First-principles data

Crystal  Space group  Case  Theory  Remark  Result
Ru₂CuAl₃  #65  (010) face, 18.7 Å thick film  DFT-r2SCAN  -  mean NN distance 2.528 Å; distance between the top and bottom atomic planes of the slab 17.00 Å; minimum distance between any two atoms 2.451 Å
Rh₂NiSn  #225  (110) face, 8.6 Å thick film  optPBE-vdW  doubtful: it includes the strain energy of another functional's geometry  surface energy 1.47 J/m^2
CoPtGeSi  Pmc21  -  DFT-HSE06  -  density of electronic states g(E) within roughly 0.4 eV on either side of the Fermi level 0.137 states/eV per atom
LaNi₂Al₃  #191  neutral antisite Ni on the Al sublattice (Ni_Al), 36-atom host supercell  DFT-r2SCAN  -  density of electronic states g(E) within roughly 0.4 eV on either side of the Fermi level 0.659 states/eV per atom
Ni₇Cu₂  #189  (10-10) face, 11.7 Å thick film  DFT-PBEsol  -  mean NN distance 2.367 Å; distance between the top and bottom atomic planes of the slab 9.946 Å; minimum distance between any two atoms 2.334 Å
MnPd₂O₆  #162  -  SCAN  -  max. atomic spin moment m_s 2.739 Bohr magnetons
α-cristobalite BeF2  P41212  Cl substituting for F, 1 in 16  DFT-PBEsol  -  ΔE_sub 2.79 eV
NiAu₅Cu₆  #65  neutral Au vacancy (V_Au) (site 1 of 3), 36-site supercell, all Δμ = 0 relative to the elemental phases  N12  doubtful: it includes the strain energy of another functional's geometry  energy of formation 1.26 eV